amorphous In-Ga-Zn oxide (In:Ga:Zn = 5:1:3), Zn atom (neighbours O at 1.93, 1.96, 1.99 and 2.00 Å; nearest metal Zn at 2.94 Å; 2.61 Å from the defect) at interstitial H (charge +1; as a hydroxyl; nearest metals Zn at 2.6 Å, In at 2.8 Å, Zn at 2.8 Å, In at 2.9 Å and Ga at 3.0 Å) by DFT-r2SCAN (remark: such values missed their lab check; a learned potential made the glass; includes a lasting rearrangement of the glass) → ⁶⁷Zn C_Q 17.0 MHz, electric field gradient asymmetry parameter 0.79
a-Si3N4 with an areal density of 4.3 per nm² for NH2 and 4.3 per nm² for NH, reaction C3H7Cl2Si* + H* → C3H8 + Cl2Si* at a full inhibitor layer of trichloro(propyl)silane (bound by Si(nPr)Cl3 + H* → SiC3H7Cl2* + HCl; 2.6 per nm²), 1.16 nm² surface unit cell by transition-state theory on HSE06-D3(BJ)//r2SCAN+rVV10 (remark: r2SCAN+rVV10 missed its lab check on layers' densities and losses; its edge-sharing tetrahedra may be unusually reactive; one patch of a glass that a learned potential made; the loss may only thin the layer; the slab has a lower form; with estimated vibrations) → log10 of the site-normalised net rate (s⁻¹) at 150 °C, parallel reactions not considered -25.5, log10 of the site-normalised net rate (s⁻¹) at 250 °C, parallel reactions not considered -18.0, log10 of the site-normalised net rate (s⁻¹) at 350 °C, parallel reactions not considered -13.0, log10 of the site-normalised net rate (s⁻¹) at 450 °C, parallel reactions not considered -9.3
the gas-phase ion-pair formation e⁻ + WCl3 → WCl2⁺ + Cl⁻ + e⁻ by r2SCAN-D4//ωB97X-D3(BJ) (remark: not checked against measurements) → thermodynamic threshold energy at 0 K 8.87 eV
a-InGaZnO (In:Ga:Zn = 1:1:2) with one O atom replaced by F, O position with first-shell Zn at 1.97, 2.07 Å and In at 2.13, 2.29 Å in the undefected host, E_F at the CB minimum, (1/2)F2 and (1/2)O2 as energy references by DFT-r2SCAN (remark: a learned potential made the glass; not checked against measurements; one site in one model) → E^f (q = +1) -1.11 eV
Ru(chd)(CO)3 adsorbed on Al-terminated RuAl(100) precovered with 4.3 C2H5 per nm², 1.61 nm² cell, chd: 1,3-cyclohexadiene by rev-vdW-DF2 → shortest interfacial O–Al bond, adsorbate O to surface Al 2.09 Å, r_max(Ru–C), adsorbate-internal bonds 2.24 Å, longest C-C bond length in the adsorbate 1.54 Å, r_max(C–O), adsorbate-internal bonds 1.18 Å
cubic CdTe (No. 216), (111) coherent twin boundary, ortho-twin, ε_∥ = −2% (biaxial) by HSE06 on r2SCAN geometries → change in electron potential energy across the fault in the direction of the cation face 0.002 eV
HNMe2 adsorbed on W(110), with half a layer of O in threefold hollows (2×1), undissociated, 0.88 molecules/nm² by r2SCAN+rVV10 → surface preparation energy (distortion to the adsorption geometry) 0.32 eV, ΔE_def of the adsorbate 0.05 eV, E_int between the deformed adsorbate and surface -1.76 eV, nonlocal vdW term of the adsorption energy -0.40 eV
Sc substituting for Al at the coincidence interface of Al3Sc(111) with Si-terminated 3C-SiC(111), one antisite atom per 1.16 nm², matched at 4:13 surface cells, rotated by 13.9°, SiC strained by 4.1% and 4.1% by DFT-PBEsol (remark: the same calculation in r2SCAN missed its lab check; an idealized interface, with no sites tried inside the SiC; the conductor would break within itself first) → negative of the Rice–Wang embrittling potency for an antisite atom on the Al3Sc fracture surface 1.29 eV
Ru(C2H4)Cp(CO)2 adsorbed on Ru(10-11) by optB88-vdW//rev-vdW-DF2 (remark: the same calculation in rev-vdW-DF2 missed its lab check; a ligand is bound by another atom than usual; some starts fell apart, so it may be short-lived) → formation energy referenced to solid Ru and gas-phase CH4, H2O and H2 6.57 eV
C2/m β-Ga2O3 with 1.67% W substitution on the Ga sublattice (6.3×10²⁰ dopants/cm³), neutral dopant in a periodic supercell, site coordinated by 6 O, undoped r2SCAN lattice parameters, C_s site symmetry, without SOC by LAK on r2SCAN geometries (remark: the same calculation in HSE06 missed its lab check; dopant states pin the Fermi level, so the carrier count is an estimate) → calculated bandgap shift upon doping, measured between the host-like band edges 0.060 eV
H⁺ fragment ion production via e⁻ + C2H5I → CH3CHI + H⁺ + 2e⁻ in the gas phase, parent molecule: iodoethane by ωB97M-V//ωB97X-D3(BJ) → thermodynamic threshold energy at 0 K 17.63 eV
amorphous In-Ga-Zn oxide (In:Ga:Zn = 2:1:3), In atom (neighbours O at 2.08, 2.09, 2.18, 2.20 and 2.31 Å; H at 2.02 Å; nearest metal Zn at 3.00 Å; 2.02 Å from the defect) at interstitial H (charge 0; as H on metal; nearest metals Zn at 1.7 Å, In at 2.0 Å, Zn at 2.8 Å, Zn at 2.9 Å and Zn at 3.0 Å) by HSE06 on r2SCAN geometries (remark: a learned potential made the glass; the structure isn't a minimum in HSE06; this method's Ga and In couplings were 30 to 70% too small in two measured radicals; the isotropic part lacks core polarization; this form is never the stable one in HSE06) → isotropic hyperfine constant A_iso of ¹¹⁵In -163 MHz, A_min(¹¹⁵In) (hyperfine principal value of smallest magnitude) -117 MHz, principal ¹¹⁵In hyperfine coupling constant of intermediate magnitude -183 MHz, principal value of A(¹¹⁵In) with the largest magnitude -187 MHz
aqueous reaction HfF3-OSi(OH)3 + F⁻ (Hf–O cleavage, Hf silicate cluster model), microsolvated by 3 extra waters, 1 mol/L etchant, metal binds the entering ligand first by PBE0-D3(BJ)/SMD//B3LYP-D4 (remark: this method missed its lab check; the change with temperature is unreliable; rough, as its top isn't a saddle; the metal has fewer neighbors than in many solids, so may react far more easily than its film; the metal may hold too few waters; ωB97M-V's barriers on metals are below measured ones; forms with a further bridge, which can be much lower, were left out) → per-bond log10 TST rate (rate in s⁻¹) for 1 M etchant at T = 80 °C 5.5
a free-standing (001) film of 6 cation layers cut from brookite (Pbca) TiO2, indexed on a 9.2 × 5.4 × 5.1 Å cell, with 2 NH3 taken up on each face per 50 Å² cell by r2SCAN+rVV10 (remark: not checked against measurements; sensitive to the arrangement of H) → magnitude of the vacuum-level step across the film 0.01 eV, shift in bulk-based ionization potential from the bare-slab value (averaged over both surfaces) -1.31 eV
non-crystalline Al2O3 carrying 7.2 OH per nm² of surface, surface Al atom (bonded to 4 O, and to N of the adsorbate; 1.7 Å below the adsorbate-free surface's top heavy atom) beside intact adsorbed SiMe2(NMe2)2, 0.90 nm⁻² coverage by PBEsol ΔSCF on r2SCAN+rVV10 geometries (remark: its lab check passed, but had no case like this; one small patch, and a learned potential made the glass; the surface is metastable, as it has a lower form) → Al 2p3/2 relative binding energy (substrate line set to zero) 0.72 eV
Ti(CH3)Cl3* decomposition to TiCl3* + CH3* on an Al-terminated γ-TiAl(110) slab by harmonic transition-state theory on r2SCAN+rVV10//rev-vdW-DF2 (remark: the same calculation in rev-vdW-DF2 missed its lab check on barriers; the energy of spin polarization is rev-vdW-DF2's; the slab's lower magnetic state isn't used) → 300 °C reverse rate constant per site at unit coverages, log10(k/s⁻¹) 10.2
aqueous-phase [In(CH3N5)(OH)2(H2O)3]+, octahedral, singlet, ligand bound by 1 ring N, protonated at ring N; ligand, in any protonation state: 5-aminotetrazolate by B3LYP-D4/C-PCM with 12 explicit outer waters → average In–N(ring) bond length 2.289 Å, average indium–hydroxide bond distance 2.131 Å, d_avg(In–OH₂) 2.258 Å, number of solute–H···OH₂ hydrogen bonds to the outer waters 10, number of hydrogen bonds accepted from outer-sphere water molecules 5
a-InZnO (In:Zn = 1:1), O atom (bonded to 1 In and 2 Zn; 3.86 Å from the defect) at interstitial H (charge -1; as H on metal; nearest metals Zn at 1.7 Å, Zn at 1.8 Å, In at 2.2 Å, Zn at 3.3 Å and Zn at 3.3 Å) by LAK on r2SCAN geometries (remark: such values missed their lab check; a learned potential made the glass; usually not the lowest form at this charge; includes a lasting rearrangement of the glass) → ¹⁷O C_Q 3.66 MHz
interstitial N2 molecule in 1:2:1 amorphous In-Ga-Zn oxide (ratio In:Ga:Zn), charge 0, as an N2 molecule, with N bonded to no metal, and N bonded to Zn at 2.46 Å by DFT-r2SCAN (remark: a learned potential made the glass) → d(N–N) 1.094 Å, harmonic wavenumber of the highest localised defect vibration (host immobilised) 2391 cm^-1, mean Bader charge on those nitrogen atoms -0.03 e
InP, In vacancy defect, charge -1, spin 1, about C2v symmetry, nucleus: P with 4 In at 2.56 to 2.57 Å, 4.08 Å from the atom with the most spin, mean of 2 alike by DFT-HSE06 (remark: a lower, rearranged state exists; the ground state is unsure) → Voronoi spin population of the atom 0.039 electrons, net s-electron spin within the atom's projector augmented-wave sphere 0.002 electrons, p-orbital spin population in the atom's PAW sphere 0.023 electrons
cerium-doped Hf0.5Zr0.5O2 in the polar Pca2_1 phase, Ce on 6.25% of cation sites, -1% biaxial strain relative to the polar phase's (001) plane, lowest-energy orientation for this phase, one Hf15Zr15Ce2O64 SQS cell by DFT-PBEsol (remark: not checked against measurements) → energy above the polar Pca2_1 film 0.0 meV per formula unit
elementary step Al(N(CH3)2)2* + Ta(CH3)3Cl2* → Al(N(CH3)2)2Cl* + Ta(CH3)3Cl* over Al3Ta(110) with Al termination by RPBE//rev-vdW-DF2 (remark: this method puts whole depositions too far uphill; an adsorbed state has a lower form, perhaps behind a barrier) → reaction energy with each species adsorbed separately -1.47 eV
amorphous InGaZnO4 with 1.7 HBr nm⁻² adsorbed on the clean surface, surface unit cell of 1.16 nm² by HSE06//r2SCAN+rVV10 (remark: a rebuilt layer, which a real surface needn't reach; one patch of a glass that a learned potential made) → shift of the vacuum level from the unmodified surface, relative to the potential deep in the slab 0.16 eV
H interstitial near the nitrided SiO2/4H-SiC interface on the polar (0001) and (000-1) faces, 3.5 Å into the amorphous SiO2 from interface 1, the Si face, (0001), of 4H-SiC against nitrided SiO2, bonded to 1 O at charge +1, bonded to 1 Si at charge -1, Fermi level at the VBM of 4H-SiC, against H2 molecules by DFT-r2SCAN (remark: one site in one model; its depth differs with its charge; not checked against measurements) → defect formation energy E_f for q = +1 -0.22 eV
tetragonal Os2Al3 (No. 139), random vacancies on the Al sublattice, concentration 10% on the aluminum sublattice, 6.0 per 100 sites overall, frozen ions, orientationally averaged by LDA + Kubo-Greenwood on PBEsol geometries (remark: not checked against measurements; spin-orbit coupling, which is left out, would probably raise it) → ρ_0 106 micro-ohm cm, ratio of residual resistivity ρ_0 to defect content 18 μΩ cm per % of sites
AlMe3 adsorbed on α-quartz SiO2(0001) with 9.7 F per nm², coverage 0.70 per nm², reacted: split into AlC2H6F (with F from the surface, on F) and CH3 (on Si), 1 Al-C bond opened by ωB97M-V//r2SCAN+rVV10 (remark: not checked against measurements; counts from the monomer, though the vapour can be largely dimers; other products may be lower) → energy change on reactive adsorption of the gas-phase molecule (negative if exothermic) -1.38 eV
O-site vacancy at the (010)-plane 180° domain wall in Pca2₁ orthorhombic Hf0.5Zr0.5O2, with the tetragonal pattern reversed and the polar layers in register, which is locally Pbca, cations ordered in planes that alternate along c, charge 0, defect at (0.25, 0.75, 0.25) of the non-polar parent's cell, 3-fold O site, one defect per 53 Å² of wall by r2SCAN+rVV10 (remark: not checked against measurements) → energy of attraction between the defect and the domain wall (negative if they repel) 0.013 eV, abs(ΔE) between the two domains 0.000 eV
wurtzite Al0.75Sc0.25N co-doped with Ca (2.08% of cation sites) and Hf (2.08% of cation sites), zero pressure, one Al34Sc12HfCaN48 SQS, single-domain state by DFT-r2SCAN (remark: the same calculation in r2SCAN+rVV10 missed its lab check) → piezoelectric coefficient d33 14.5 pm/V, piezoelectric coefficient d31 -5.5 pm/V, piezoelectric coefficient d15 -2.8 pm/V, thin-film piezoelectric coefficient d33,f along c, substrate-clamped 8.87 pm/V
Al in place of Ta in the a-HfO2 stack between TaN(001) electrodes, interface 1, first electrode layer from the oxide, 5 nitrogen and 1 oxygen neighbours, N = 8.0×10¹³ cm⁻² by DFT-HSE06 (remark: one site in one model) → net Bader charge of the Al atom 2.49 e
orthorhombic TiZn16 (No. 63) by RPBE//rev-vdW-DF2 (remark: not checked against measurements) → E_form -0.05 eV/atom
CF3COOH on amorphous Si2N2O with 1.7 NH2/nm², 3.4 OH/nm² and 3.4 NH/nm², undissociated, 0.85 molecules/nm² by ωB97M-V//r2SCAN+rVV10 (remark: not checked against measurements; one small patch, and a learned potential made the glass; the surface is metastable, as it has a lower form; at best metastable, as a reacted form is lower in r2SCAN+rVV10) → adsorption energy, negative when adsorption is favourable -0.99 eV
zinc-blende SiGe (No. 216), Si vacancy defect, an ordered alloy, charge -2, spin 1, about C3v symmetry, nucleus: Si with 4 Ge at 2.40 Å, 6.2 Å from the atom with the most spin, mean of 3 alike by DFT-HSE06 (remark: the ground state is unsure) → Voronoi spin population of the atom 0.011 electrons, net s-electron spin within the atom's projector augmented-wave sphere 0.001 electrons, p-orbital spin population in the atom's PAW sphere 0.004 electrons